We ran ωB97M-V/SMD//B3LYP-D4 on the first intermediate in the aqueous cleavage of the Si-F bond of SiH2(SiH3)-F (a cluster model of silicon after a halogen's etch) by water (3 further explicit waters, in pure water, associative path; at this point: adduct) and found that its Si-F Wiberg bond order (bond to the leaving group) is 0.50, its central Si atomic charge (IAO) is 0.90 e, its q_IAO(leaving F) is -0.65 e and its Wiberg bond index of the newly formed Si–O bond is 0.23.
When the aqueous cleavage of the Al-O bond of [Al(OH)(H2O)4-OH2]²⁺ by water (model with 3 extra explicit waters, water-for-water substitution in pure water) is calculated with ωB97M-V/SMD//B3LYP-D4 (remark: this method missed its lab check; continuum solvation is poor at so high a charge), the E_elec(RC) rel. to isolated reactants is -80.5 kJ/mol, the electronic barrier to Al–O bond scission measured from the separated reactants is -38.9 kJ/mol and the electronic energy of the post-reaction complex with respect to the separated reactants is -81.8 kJ/mol.
We ran LDA on O-deficient monoclinic Hf0.5Zr0.5O2 (P21/c) with 3.12% of O sites vacant and uncompensated (film constrained in plane to the (111) net of the polar phase, biaxially strained by 0%, own lowest-energy orientation, alloy modeled by one Hf16Zr16O62 SQS) (remark: not checked against measurements; the monoclinic phase is strongly distorted) and found that its mean static dielectric constant at fixed strain is 28.7, its out-of-plane static dielectric constant at constant strain, long axis about 55° and twofold axis about 55° off the film normal, the normal lying in its acute angle is 22.5, its orientationally averaged ε∞ is 5.63, its lowest principal low-frequency permittivity at constant strain, electronic plus ionic is 17.2, its intermediate principal low-frequency dielectric constant at constant strain, ionic plus electronic is 23.3 and its ε_max^S (static, largest principal value) is 45.5.
When the reaction O-[C3H9Si]* + AlMe3 → O-AlMe2* + [C3H9Si]Me (AlMe3 = trimethylaluminium) at a full inhibitor layer of (dimethylamino)trimethylsilane (bound by SiMe3(NMe2) + H* → SiC3H9* + C2H7N; 2.7 per nm²), less one molecule per cell, on amorphous Al2O3 with 7.2 OH per 100 Å² of surface (1.11 nm² supercell) is calculated with HSE06-D3(BJ)//r²SCAN+rVV10 (remark: not checked against measurements; one patch of a glass that a learned potential made; the slab has a lower form), the final-state energy with products adsorbed, relative to reactants at infinite separation is -1.14 eV and the energy of the separated products relative to the separated reactants is -0.38 eV.
When the second transition state in the aqueous cleavage of the Si-O bond of Si(OH)F2-OSiH3 (a cluster model of SiO2) by water (helped by F⁻) (3 further explicit waters, etchant at 1 mol/L, associative path; at this point: Si-O breaks and H transfer) is calculated with ωB97M-V/SMD//B3LYP-D4, the Si-O Wiberg bond order (bond to the leaving group) is 0.24, the central Si atomic charge (IAO) is 1.99 e and the q_IAO(leaving O) is -0.89 e.
We ran PBE0-D3(BJ)//ωB97X-D3(BJ) on gaseous C2HCl3 (name: trichloroethylene) and found that its vertical IP is 9.39 eV and its adiabatic IP is 9.10 eV.
When interstitial O next to interstitial O in β-Si3N4 (space group P63/m) (charge -1, spin 1/2, about C1 symmetry, nucleus: N with 1 N at 1.36 Å and 2 Si at 1.73 to 1.75 Å, 1.36 Å from the atom with the most spin) is calculated with r²SCAN on HSE06 geometries, the net unpaired spin inside the atomic Voronoi polyhedron is 0.082 electrons.
We ran HSE06-D3(BJ)//r²SCAN+rVV10 on the reaction [C4H8O]H* + Ru(EtCp)2 → [C4H8O]Ru(EtCp)* + EtCpH (Ru(EtCp)2 = bis(ethylcyclopentadienyl)ruthenium) at a full inhibitor layer of butanal (bound by butanal + H* → C4H9O*; 3.0 per nm²), less one molecule per cell, on hydroxylated m-ZrO2(-111) surface (4.5 bridging OH/nm²) (1.33 nm² supercell) (remark: not checked against measurements) and found that its final-state energy with products adsorbed, relative to reactants at infinite separation is 1.46 eV.
We ran r²SCAN+rVV10 on a C atom (bonded to 3 H and C) of intact adsorbed acetic acid on a-HfO2 functionalized with OH at 6.7 groups/nm² (at a coverage of 0.84/nm²) (remark: one small patch, and a learned potential made the glass) and found that its shortest C-H bond distance is 1.09 Å, its longest C–H bond is 1.10 Å, its bonded C–C distance is 1.49 Å and its height h above the top non-H atom of the adsorbate-free slab is 0.0 Å.
When germanium-doped Hf0.5Zr0.5O2 in the polar Pca2_1 phase, Ge on 6.25% of cation sites (uniform switching through the tetragonal structure, (001) film, ε_biax = -3%, one quasirandom Hf15Zr15Ge2O64 cell) is calculated with r²SCAN+rVV10, the mean displacement of the anion sublattice relative to the cation sublattice is 0.570 Å and the path-averaged dynamical charge of the anion is -2.02 e.
We ran B3LYP-D4/C-PCM on the first intermediate in the aqueous oxidation of the Si-Si bond of SiH2(OH)-Si(GeH3)3 (a cluster model of SiGe) by H2O2 (3 further explicit waters, etchant at 1 mol/L, multistep oxidation; at this point: adduct) and found that its interatomic distance r(Si-Si) for the bond to the departing group is 2.380 Å.
We ran HSE06+D3(BJ) on a three-Hf-backed O dangling-bond trap near the amorphous HfO2/single-layer MoS2 interface (1.5 Å into the a-HfO2 from interface 2) (remark: one site in one model; a metastable level; this method missed its lab check) and found that its vertical level above valence band of monolayer MoS2 (charge 0 to -1) is 2.08 eV, its Franck-Condon relaxation energy in charge state -1 after the vertical transition from 0 is 1.71 eV and its 1D configuration coordinate offset ΔQ, charge states 0/-1 is 5.2 amu^½ Å.
When interstitial H near the interface of Al2O3 on Al0.25Ga0.75N(0001) (3.8 Å into the amorphous Al2O3 from interface 1, the Ga face, (0001), of Al0.25Ga0.75N against Al2O3, bonded to 1 O at charge +1, bonded to 2 Al at charge -1) is calculated with r2SCAN (remark: one site in one model; its depth differs with its charge; the same calculation in HSE06 missed its lab check), the defect transition level (+1/-1) above EV of Al0.25Ga0.75N is 2.39 eV.
When the band of the twist of CH2 bonded to C and Si (mixed with the rock of CH3 bonded to C; the lower in wavenumber of 2 such; one mode per cell) at the reacting site after the step Si-H* + Si(nPr)Cl3 → Si-Si(nPr)Cl2* + HCl on hydrogen-terminated silicon (100)-(2×1) with one hydrogen atom at each end of every dimer (cell area 1.2 nm²) is calculated with rev-vdW-DF2 (remark: not checked against measurements; the product may have lower forms), the infrared intensity I⊥ (per cell, field perpendicular to the surface plane) is 3.1 km/mol.
We ran r2SCAN on 50 cat% Zr-doped t-HfO2 (P42/nmc) with dopants filling, one after another, neighboring cation layers normal to the polar-phase a axis (Hf16Zr16O64 cell at its equilibrium lattice parameters) (remark: the same calculation in r2SCAN+rVV10 missed its lab check; functionals disagree widely) and found that its mean static dielectric constant at fixed strain is 105.2, its lowest principal low-frequency permittivity at constant strain, electronic plus ionic is 17.4, its intermediate principal low-frequency dielectric constant at constant strain, ionic plus electronic is 128.5 and its ε_max^S (static, largest principal value) is 169.7.
When adsorbed CHOH on Mo(321) is calculated with RPBE//rev-vdW-DF2 (remark: the same calculation in rev-vdW-DF2 missed its lab check), the ΔEf (vs. CH4(g), H2O(g), H2(g)) is 1.73 eV.
When gaseous ReOF4⁻ (singlet, anion of: tetrafluorooxorhenium) is calculated with B2GP-PLYP-D3(BJ)//ωB97X-D3(BJ), the E(triplet) − E(singlet) is 0.33 eV.
When Cu on the Ti site (Cu_Ti) in rutile (TiO2) (charge +2, spin 5/2, about C1 symmetry, nucleus: Ti with 6 O at 1.82 to 2.13 Å, 3.19 Å from the atom with the most spin) is calculated with HSE06 (remark: hardly checked against measurements for such a metal; a lower, rearranged state exists), the isotropic part of the ⁴⁷Ti hyperfine tensor is 1.54 MHz and the ⁴⁷Ti anisotropic hyperfine coupling b (A∥ = a + 2b) is -0.05 MHz.
When HfCl4 adsorbed on amorphous Si2N2O surface model with NH2, OH and NH groups at respective areal densities of 1.7, 3.4 and 3.4 nm⁻² (1.18 nm² supercell) is calculated with transition-state theory on optB88-vdW//r²SCAN+rVV10 (remark: not checked against measurements; includes a surface proton's move; one patch of a glass that a learned potential made; the slab has a lower form), the Arrhenius E_des for intact molecular desorption at 250 °C is 1.74 eV, the log10 k_des (k_des in s⁻¹) for desorption of the intact molecule at 150 °C is -2.9, the log10 k_des (k_des in s⁻¹) for desorption of the intact molecule at 250 °C is 1.0, the log10 k_des (k_des in s⁻¹) for desorption of the intact molecule at 350 °C is 3.7 and the log10 k_des (k_des in s⁻¹) for desorption of the intact molecule at 450 °C is 5.7.
We ran transition-state theory on HSE06-D3(BJ) on r²SCAN+rVV10 geometries on one He atom on free-standing graphene with a six-atom hole (one ring) whose 6 rim atoms each carry one H (remark: not checked against measurements; rough, by a factor of ten or more; no tunnelling) and found that its per-pore rate of crossing the membrane barrier as log₁₀(r/s⁻¹), from the free gas at 25 °C and 1 bar is -0.6 and its per-pore rate of crossing the membrane barrier as log₁₀(r/s⁻¹), from the free gas at 400 °C and 1 bar is 3.6.
We ran harmonic transition-state theory on RPBE//rev-vdW-DF2 on conversion of the ring species cyclo[C(CHCH3)CHCHCHCH]* to cyclo[C(CHCH2)CHCHCHCH]* with release of H* onto Al/Ir-terminated IrAl(110) and found that its log10(k1/s⁻¹), forward step, T = 200 °C is 4.6, its log10(k1/s⁻¹), forward step, T = 300 °C is 5.9, its log10(k1/s⁻¹), forward step, T = 400 °C is 6.8, its log10 of the reverse rate coefficient in s⁻¹ per surface site at 300 °C, for unit coverages of the reacting species is 4.2 and its log10 of the reaction probability per gas-surface collision at 300 °C is -5.8.
We ran transition-state theory on ωB97M-V//r²SCAN+rVV10 on tetrakis(ethylmethylamido)hafnium adsorbed on AlN(0001), with NH2 on three in four of the top Al atoms and NH3 on the rest (1.00 nm² cell, gas at 10 Pa) (remark: not checked against measurements; crowded by its periodic images; the polar slab has an unscreened field) and found that its log10(equilibrium coverage) of the molecularly adsorbed species at 250 °C, as a fraction of sites and with reactions neglected is -5.9.
We ran r2SCAN on an O atom (bonded to 2 In and 1 Ga; 3.33 Å from the defect) at an O vacancy (charge +2; the missing O was bonded to 1 In, 1 Ga and 1 Zn; nearest metals In at 2.4 Å, Zn at 2.5 Å, Ga at 3.0 Å, Ga at 3.4 Å and Zn at 3.8 Å) in low-density amorphous InGaZnO4 (4.75 g/cm³) (remark: such values missed their lab check; a learned potential made the glass; includes a lasting rearrangement of the glass) and found that its ¹⁷O C_Q is 5.08 MHz and its quadrupolar asymmetry parameter ηQ is 0.24.
We ran r²SCAN+rVV10 on InCl3 adsorbate on non-crystalline SiO2 with an areal density of 4.1 OH groups per nm² (molecular adsorption, coverage 0.69 nm⁻²) (remark: one small patch, and a learned potential made the glass; the surface is metastable, as it has a lower form) and found that its Q_Bader(adsorbate), net is -0.05 e and its vacuum level shift upon adsorption is 0.56 eV.